Calculated properties

CoPt, (10-10) film, about 9 Å thick, with Ni for the outermost Pt by r2SCAN -> work function φ 5.00 eV
Ti3MoSi4 [Cmc2_1, orthorhombic], substitutional Ge on the Si site (site 3 of 3), 12.5% Ge-doped by LDA -> near-Fermi-level density of states (DOS, window half-width ≈ 0.4 eV) 0.605 states/eV per atom